{"formula": "hydroxylated monoclinic ZrO2(-111), with 4.5 bridging OH per nm², carrying the product of O-H* + MoO2Cl2 → O-MoO2Cl* + HCl", "case": "H2 adsorbed, 1.33 nm² surface unit cell", "xc": "optB88-vdW//r2SCAN+rVV10", "remark": "not checked against measurements; the precursor's own reaction is doubtful", "adsorption energy for molecular (undissociated) adsorption, negative if favorable [eV]": -0.18}
{"formula": "amorphous SiO2 with 4.1 OH per nm²", "case": "tris(acetylacetonato)iridium adsorbed on a full inhibitor layer of (dimethylamino)trimethylsilane (bound by SiMe3(NMe2) + H* → SiC3H9* + C2H7N; 2.8 per nm²), 1.45 nm² cell", "xc": "r2SCAN+rVV10", "remark": "not checked against measurements; crowded by its periodic images; one patch of a glass that a learned potential made; the slab has a lower form", "adsorption energy for molecular (undissociated) adsorption, negative if favorable [eV]": -0.85}
{"formula": "bare Ru(0001) surface", "case": "H2 adsorbed on a full inhibitor layer of ethanol (bound by EtOH → C2H5O* + ½ H2; 5.7 per nm²), 1.57 nm² surface unit cell", "xc": "optB88-vdW//r2SCAN+rVV10", "remark": "r2SCAN+rVV10 missed its lab check on layers' densities and losses; includes a rearrangement of the surface; the adsorbed molecule has a nearly broken bond", "adsorption energy for molecular (undissociated) adsorption, negative if favorable [eV]": -0.02}
{"formula": "amorphous Si3N4 surface with 4.3 NH2 nm⁻² and 4.3 NH nm⁻²", "case": "SiH3Cl adsorbed, 1.16 nm² surface unit cell", "xc": "ωB97M-V//r2SCAN+rVV10", "remark": "not checked against measurements; one patch of a glass that a learned potential made; the slab has a lower form", "adsorption energy for molecular (undissociated) adsorption, negative if favorable [eV]": -0.89}
{"formula": "bare Mo(110) surface", "case": "MoO2Cl2 adsorbed on a full inhibitor layer of 2,2,6,6-tetramethyl-3,5-heptanedione (enol) (bound by Hthd → C11H19O2* + ½ H2; 1.3 per nm²), less one molecule per cell,, 1.54 nm² surface unit cell", "xc": "rev-vdW-DF2//r2SCAN+rVV10", "remark": "not checked against measurements", "adsorption energy for molecular (undissociated) adsorption, negative if favorable [eV]": -4.45}
{"formula": "bare W(110) surface", "case": "(ethylcyclopentadienyl)(pyrrolyl)ruthenium adsorbed, 1.13 nm² surface unit cell", "xc": "RPBE//r2SCAN+rVV10", "remark": "not checked against measurements; crowded by its periodic images; the adsorbed molecule has a nearly broken bond", "adsorption energy for molecular (undissociated) adsorption, negative if favorable [eV]": -2.51}
{"formula": "surface product of (t-BuN)2Mo(NMe2)2 + O-H* → O-Mo(N-t-Bu)2(NMe2)* + NHMe2 on a-Al2O3 with 7.2 OH sites per square nanometer", "case": "H2 adsorbed, 2.22 nm² surface unit cell", "xc": "HSE06-D3(BJ)//r2SCAN+rVV10", "remark": "not checked against measurements; one patch of a glass that a learned potential made; the precursor's own reaction is doubtful; the slab has a lower form", "adsorption energy for molecular (undissociated) adsorption, negative if favorable [eV]": -0.10}
{"formula": "a-HfO2 (6.7 OH/nm²)", "case": "MoCl5 adsorbed on a full inhibitor layer of (dimethylamino)trimethylsilane (bound by SiMe3(NMe2) + H* → SiC3H9* + C2H7N; 2.5 per nm²), 1.19 nm² surface unit cell", "xc": "HSE06-D3(BJ)//r2SCAN+rVV10", "remark": "not checked against measurements; one patch of a glass that a learned potential made", "adsorption energy for molecular (undissociated) adsorption, negative if favorable [eV]": -0.94}
{"formula": "(111)-oriented TiN terminated by a full monolayer of NH instead of the next plane of nitrogen", "case": "HfCl4 adsorbed, 0.93 nm² surface unit cell", "xc": "optB88-vdW//r2SCAN+rVV10", "remark": "not checked against measurements", "adsorption energy for molecular (undissociated) adsorption, negative if favorable [eV]": -1.43}
{"formula": "bare Cu(111)", "case": "bis(ethylcyclopentadienyl)ruthenium adsorbed on a full inhibitor layer of iodoethane (bound by EtI → C2H5* + I*; 2.7 per nm²), 1.48 nm² cell", "xc": "optB88-vdW//r2SCAN+rVV10", "remark": "not checked against measurements", "adsorption energy for molecular (undissociated) adsorption, negative if favorable [eV]": -0.88}
{"formula": "clean C54-TiSi2(001)", "case": "MoCl5 adsorbed on a full inhibitor layer of acetylacetone (enol) (bound by Hacac → C5H7O2* + H*; 2.6 per nm²), less one molecule per cell,, 1.57 nm² surface unit cell", "xc": "rev-vdW-DF2//r2SCAN+rVV10", "remark": "not checked against measurements; includes a rearrangement of the surface; the slab has a lower form", "adsorption energy for molecular (undissociated) adsorption, negative if favorable [eV]": -5.26}
{"formula": "a-TiO2 (4.1 OH/nm²)", "case": "MoO2Br2 adsorbed, 1.46 nm² surface unit cell", "xc": "ωB97M-V//r2SCAN+rVV10", "remark": "not checked against measurements; one patch of a glass that a learned potential made", "adsorption energy for molecular (undissociated) adsorption, negative if favorable [eV]": -1.38}
{"formula": "amorphous Ta2O5 with 4.7 OH per nm²", "case": "bis(ethylcyclopentadienyl)ruthenium adsorbed on a full inhibitor layer of ethanol (bound by EtOH + OH* → C2H5O* + H2O; 4.7 per nm²), 1.27 nm² cell", "xc": "optB88-vdW//r2SCAN+rVV10", "remark": "not checked against measurements; one patch of a glass that a learned potential made; the slab has a lower form", "adsorption energy for molecular (undissociated) adsorption, negative if favorable [eV]": -0.85}
{"formula": "bare (100)-oriented Si surface reconstructed into a p(2×2) pattern of tilted dimers", "case": "SnCl4 adsorbed, 1.18 nm² surface unit cell", "xc": "HSE06-D3(BJ)//r2SCAN+rVV10", "remark": "not checked against measurements; a lower, reacted state exists", "adsorption energy for molecular (undissociated) adsorption, negative if favorable [eV]": -0.62}